First-principles data

HfInC2 (space group P2/m) was studied in MS2, where its density of states within about 0.4 eV of the Fermi energy equals 0.413 states/eV per atom.